Calculated properties

formula; symmetry; method; shear modulus G [GPa]; E-modulus [GPa]; ν; D_calc [g/cm³]; incompressibility K [GPa]; elastic anisotropy (universal index); experiment
Tl; Im-3m; DFT (r2SCAN); 6.7; 18.8; 0.40; 11.3; 32.3; 1.5; "density = 11.54 g/cm³ (β); Tl (P63/mmc): Young's modulus = 7.9 GPa (293 K, low reliability); Tl (hcp, P63/mmc): bulk modulus = 35.92 GPa; Tl (hexagonal, P63/mmc): shear modulus = 2.8 GPa; Tl (α-Tl, hcp, P63/mmc): Poisson's ratio = 0.45"
LaNiCu₄; P6̄m2, no. 187; DFT (r2SCAN); 41.4; 111; 0.34; 8.29; 117; 0.12; -